Calculated properties

RPBE-D3//r2SCAN+rVV10 run on iPrOH adsorbed on amorphous Si2N2O with 1.7 NH2, 3.4 OH and 3.4 NH per nm², molecularly adsorbed at 0.85 per nm² (remark: not checked against measurements; one small patch, and a learned potential made the glass; the surface is metastable, as it has a lower form) finished: adsorption energy (negative if bound) = -0.87 eV
r2SCAN+rVV10 run on α-cristobalite SiO2(101) with a surface NH2 density of 4.9 nm⁻², band of the symmetric C-H stretch of CH3 bonded to Si (3 modes per cell) at the reacting site after the step N-H* + SiMe3(NMe2) → N-SiMe3* + HNMe2, lateral cell size 1.6 nm² (remark: such values missed their lab check in r2SCAN+rVV10; one of several forms of this termination; the product may have lower forms) finished: intensity-weighted mean harmonic frequency = 3009 cm^-1, anharmonic frequency (Morse estimate) = 2881 cm^-1, harmonic frequency ω of the deuterated analog (D for H) = 2161 cm^-1
RPBE//rev-vdW-DF2 run on adsorbed CHCHCHCCH on Ru(10-11) (remark: the same calculation in rev-vdW-DF2 missed its lab check) finished: formation energy referenced to gas-phase CH4 and H2 = 5.49 eV
HSE06 on r2SCAN geometries run on zirconium-doped β-Ga2O3 (C2/m) at a doping level of 9.5×10²⁰ cm⁻³ (2.5% of the gallium sites), periodically repeated neutral dopants, site with 6 O neighbors, r2SCAN lattice constants of the pristine host, no SOC (remark: this method missed its lab check) finished: εF − εv = 5.173 eV, doping-induced increase in optical bandgap = 1.036 eV, electron Drude effective mass = 0.413 m0, Drude plasma frequency = 1.78 eV
LAK on r2SCAN geometries run on SnO2 (P42/mnm) with W on 3.12% of the Sn sites (8.6×10²⁰ cm⁻³), periodic array of neutral dopants, at the undoped r2SCAN lattice, no spin-orbit coupling (remark: not checked against measurements) finished: mean energy of the minority-spin W d level in the conduction band (above the valence band edge) = 3.96 eV, bottom of the minority-spin W d level in the conduction band (above the valence band edge) = 3.77 eV, top of the minority-spin W d level in the conduction band (above the valence band edge) = 4.23 eV, occupancy f of the W-d level in the CB (minority spin) = 0.0 %, share on W of the minority-spin W d level in the conduction band = 63 %
r²SCAN run on Σ7 (321)[-111] symmetric tilt grain boundary in bcc Mo, bicrystal model of 30 sites under tension normal to the boundary plane, in-plane strain held at zero, 0 K, min. width 2.7 Å, boundary-to-boundary distance 13 Å, 450 eV basis cutoff (remark: not checked against measurements; usually a few % past an instability) finished: ideal tensile strength σ_max (peak normal stress) = 24.6 GPa
RPBE//rev-vdW-DF2 run on reaction TaH* → Ta* + H* on N-terminated ε-TaN(10-11) finished: activation energy from the adsorbed reactant = 0.69 eV
transition-state theory on rev-vdW-DF2//r2SCAN+rVV10 run on bare Pt(111), reaction Mo(NMe2)4 → C8H23MoN4* + H* (by C-H scission; Mo(NMe2)4 = tetrakis(dimethylamido)molybdenum), 1.07 nm² cell, gas at 10 Pa (remark: this method missed its lab check on sticking probabilities; its electronic state is in doubt; with estimated vibrations) finished: log10 of the fraction of impinging molecules that react at 250 °C = 0.0
HISS run on N_O in low-density a-InGaZnO4 (5.24 g/cm³), O site, pre-defect bonds 1.81/1.86 Å to Ga and 2.00 Å to Zn, EF = EC, vs. ½N2 and ½O2 (remark: a learned potential made the glass; not checked against measurements, and a related check on crystals missed; a single hole may be bound too weakly; one site in one model) finished: E_form, charge state 0 = 4.63 eV
HSE06 on r2SCAN geometries run on amorphous In-Ga-Zn oxide (In:Ga:Zn = 4:1:1), Ga atom (bonded to 4 O; 3.00 Å from the defect) at interstitial H (charge -1; as H on metal; nearest metals In at 1.8 Å, In at 2.0 Å, In at 2.9 Å, In at 3.0 Å and Ga at 3.0 Å) (remark: such values missed their lab check; a learned potential made the glass; usually not the lowest form at this charge) finished: ⁷¹Ga quadrupolar coupling constant C_Q = 17.3 MHz
PBEsol (partly with r2SCAN force constants) + T-matrix and Boltzmann transport run on 4H-SiC (space group #186), interstitial P atom (P_i), 4H host, orientation-averaged, defect in the +3 charge state, scattering by free electrons and holes omitted (remark: the same calculation in r2SCAN missed its lab check on dopants that give free carriers; the defect's scattering is probably a little low; from a small supercell, whose images affect the defect strongly; the force constants are rough) finished: κL at 300 K with 1 × 10¹⁷ defects/cm³ = 425 W m-1 K-1, lattice thermal conductivity κL (300 K, 1e18 defects/cm³) = 419 W m-1 K-1, kL (300 K, defect conc. 1e19 cm⁻³) = 374 W m-1 K-1, lattice thermal conductivity κL (300 K, 1e20 defects/cm³) = 237 W m-1 K-1, phononic thermal conductivity at 300 K with 1 × 10²¹ defects per cubic centimetre = 107 W m-1 K-1
rev-vdW-DF2//r2SCAN+rVV10 run on H2O2 on the OH/H-terminated Si0.5Ge0.5(100) surface (OH on each dimer's Si, H on its Ge, on alternate sides of the row), coverage 0.82 per nm², reacted: split into O (on Si), OH (on Si) and OH2 (with OH from the surface, unbound), 1 O-O and 1 O-H bonds opened (remark: not checked against measurements; one random arrangement of the alloy; other products may be lower) finished: energy of reactive adsorption from the gas phase, negative for exothermic adsorption = -5.37 eV
PBEsol on r2SCAN+rVV10 geometries run on free-standing GeO2 in the rutile structure (P42/mnm, (110) slab, thickness = 4 cation layers), bare slab subjected to a biaxial strain of +2% (remark: not checked against measurements) finished: specific surface energy (mean of both faces, relative to the equally strained crystal) = 1.02 J m-2, energy relative to the bulk rutile (P42/mnm) phase without strain = 321.2 meV per cation, energy of the equally strained crystal that it was cut from relative to the bulk rutile (P42/mnm) phase without strain = 25.5 meV per cation, size of the vacuum-level shift from one face to the other = 0.00 eV
GGA-PBEsol run on vacancy-compensated Sc-doped Pca2₁ HfO2, Sc on 6.25% of cation sites and vacancies on 1.56% of O sites, (001) growth plane, +3% biaxial strain, disorder represented by a single quasi-random Hf30Sc2O63 supercell (remark: not checked against measurements) finished: cell length a = 5.378 Å, cell parameter b = 5.168 Å, c = 4.971 Å
r2SCAN-D4//ωB97X-D3(BJ) run on gas-phase ion-pair dissociation e⁻ + RhBr(CO)2 → Rh(CO)2⁺ + Br⁻ + e⁻ (remark: not checked against measurements; a ground state's spin is unsure) finished: minimum energy thermochemically required for the reaction at 0 K = 8.01 eV
PBEsol ΔSCF on r2SCAN+rVV10 geometries run on clean NiAl(110), O atom (bonded to C, and to 2 Al of the surface) of intact adsorbed acetone, θ = 1.08 nm⁻² (remark: its lab check passed, but had no case like this) finished: O 1s core-level binding energy relative to EF (calibrated against one experimental peak) = 531.37 eV
scalar-relativistic MP2 run on neutral K atom interacting with a neutral Ag atom in vacuum, lowest-energy state found, zero impact parameter, as a function of c.m. collision energy (remark: not checked against measurements) finished: minimum internuclear distance at a collision energy of 1 eV = 2.029 Å, minimum internuclear distance at a collision energy of 3 eV = 1.864 Å, minimum internuclear distance at a collision energy of 10 eV = 1.604 Å, minimum internuclear distance at a collision energy of 30 eV = 1.343 Å, minimum internuclear distance at a collision energy of 100 eV = 1.051 Å, minimum internuclear distance at a collision energy of 300 eV = 0.813 Å
ωB97M-V//ωB97X-D3(BJ) run on gaseous AlCl2(OPh), name: dichloro(phenoxo)aluminium finished: contribution of aluminum 3s atomic orbitals to the molecular orbital holding the excess electron in the relaxed anion = 36 %, contribution of aluminum 3p atomic orbitals to the molecular orbital holding the excess electron in the relaxed anion = 35 %, contribution of chlorine 3p atomic orbitals to the molecular orbital holding the excess electron in the relaxed anion = 17 %, weight of the relaxed anion's excess-electron orbital outside the span of the occupied free-atom shells = 7 %, RMS radius of the excess-electron orbital in the relaxed anion = 1.9 Å
rev-vdW-DF2 run on Co(tmeda)(C2H4)Cl adsorbed on Al/Co-terminated CoAl(110), tmeda: tetramethylethylenediamine (remark: a pose with a barely broken bond is lower; some starts fell apart, so it may be short-lived) finished: shortest Co-Al distance (adsorbate Co, surface Al) = 2.38 Å, shortest Co(adsorbate)–Co(surface) bond length = 2.66 Å, shortest C-Co distance (adsorbate C, surface Co) = 2.04 Å, shortest C-Al distance (adsorbate C, surface Al) = 2.23 Å, shortest H-Co distance (adsorbate H, surface Co) = 1.78 Å, shortest N-Al distance (adsorbate N, surface Al) = 2.34 Å
HSE06 on r2SCAN geometries run on amorphous oxide with a metal composition of In:Ga:Zn = 4:2:3, O atom (bonded to 3 In and 1 Ga; 2.98 Å from the defect) at an O vacancy (charge 0; the missing O was bonded to 1 In and 2 Ga; nearest metals Ga at 1.5 Å, In at 1.7 Å, Ga at 2.9 Å, In at 3.0 Å and Zn at 3.2 Å) (remark: such values missed their lab check; a learned potential made the glass) finished: C_Q(¹⁷O) = 1.66 MHz
HSE run on wurtzite AlN alloyed with Ca and Ti at 4.17% and 4.17% of the cation sites, respectively, 0 GPa, Al44Ca2Ti2N48 quasirandom supercell, single configuration (remark: the same calculation in r2SCAN+rVV10 missed its lab check) finished: optical dielectric constant normal to the c-axis = 4.32, εzz^∞ (z ∥ c) = 4.52
LC-ωPBE-D3(BJ)/SMD//B3LYP-D4 run on aqueous Ta-O scission with Cl⁻ as the etching species (TaO(OH)2-OTaO(OH)2 cluster for Ta2O5), 3 extra explicit H2O, [etchant] = 1 M, incoming ligand coordinates to the metal first (remark: this method missed its lab check; the metal has fewer neighbors than in many solids, so may react far more easily than its film; the metal may hold too few waters; ωB97M-V's barriers on metals are below measured ones; forms with a further bridge, which can be much lower, were left out) finished: free energy of activation ΔG_act (25 °C, max. rise from reactants or any prior minimum, even off-path) = 64.2 kJ/mol, log10 of the Eyring rate constant per bond (s⁻¹) at 25 °C and 1 M etchant = 1.6
RPBE//rev-vdW-DF2 run on reaction Cu(acac)2(g) + 7/2 [AlH(CH3)2]2(g) → CuAl(s) + Al(acac)(CH3)2(g) + AlH2(acac)(g) + 4 Al(CH3)3(g) + 5/2 H2(g), acac: acetylacetonate (remark: this method missed its lab check, putting depositions too far uphill) finished: ΔE_elec of reaction = -2.39 eV, ΔrG at 200 °C, pi = 1 bar for every gas = -5.38 eV, ΔrG at 300 °C, pi = 1 bar for every gas = -5.94 eV, ΔrG at 400 °C, pi = 1 bar for every gas = -6.51 eV
r2SCAN+rVV10 run on amorphous HfO2 surface bearing 6.7 OH groups per nm², reaction O-H* + TiCl4 → O-TiCl3* + HCl, lateral cell area: 1.19 nm² (remark: not checked against measurements; one patch of a glass that a learned potential made) finished: reaction energy from the separated reactants to the adsorbed products = -1.71 eV, ΔE_rxn (separated reactants → separated products) = -1.43 eV, product desorption energy = 0.29 eV